RuAl [Pm-3m], randomly placed Zn atoms on Ru sites, 6.1 per 100 lattice sites, or 12% of the Ru sites, atoms at rest, averaged over directions by LDA + Kubo-Greenwood on PBEsol geometries -> residual resistivity 41.0 μΩ cm, residual resistivity per defect concentration 6.7 μΩ cm per % of sites